{"formula": "free-standing slab model of the (011) surface of polar orthorhombic Pmn2_1 HfO2 containing 5 cation layers", "case": "indexed on a 3.4 × 5.1 × 3.8 Å cell, with 1 × (OH⁻ added on the positive face and H⁺ added on the negative face) per 43 Å² cell, faces named by its polarization as cut", "xc": "PBEsol on r2SCAN+rVV10 geometries", "remark": "not checked against measurements; the film left that phase as it relaxed, and what it became depends on the search", "surface excess energy per unit area relative to the parent crystal and gaseous H2O at 0 K, averaged over both sides [J/m²]": 0.852, "E_form from bulk monoclinic P21/c and free molecular H2O at 0 K [meV per cation]": 346.2}